First-principles data

Crystal, Space group, Case, Method, Result
Ni2AuHg2ZnGa, I4mm, -, DFT (r2SCAN), mass density 12.92 g/cc; E_hull (compound itself excluded from the hull) 101 meV per atom; cohesive energy of the solid 2.68 eV per atom; electronic DOS g(EF) 0.34 per eV per atom
TlTi2TaS6, P-31m, (0001) surface, DFT (r2SCAN), workfunction 3.67 eV
Gd6CmO12, "R-3, rhombohedral", -, DFT (r2SCAN), enthalpy of formation -3.42 eV per atom
CuO6PaSr2, "P21/c, monoclinic", -, DFT (r2SCAN), enthalpy of formation -2.80 eV per atom
BeN2Ti, "Pna21, orthorhombic", -, r²SCANh, cell volume per atom 9.6 A^3/atom
C3NTi3V, "R3m, rhombohedral", dilute limit of Cu doping, DFT (r2SCAN), dilute heat of solution of Cu 2.71 eV; solution energy of Cu at the solubility limit 2.71 eV; V(cell with one Cu solute) − V(pristine cell) 8.9 Å3; heat of solution at saturation minus that from the element 0.00 eV
As3Ru4Sb, "Pm, monoclinic", -, DFT (r2SCAN), maximum atomic magnetic moment μ_max 0.35 μB; magnetic polarization J 0.00 T; unsigned degree of spin polarisation at EF 20 %; energetic preference for ferromagnetism over the lowest-lying alternative ordering -12 meV per magnetic atom
Bi2Hf2NaTa4, "Amm2, orthorhombic", -, DFT (r2SCAN), mass density 12.50 g/cc; E_hull (compound itself excluded from the hull) 80 meV per atom; cohesive energy of the solid 5.68 eV per atom; electronic DOS g(EF) 0.89 per eV per atom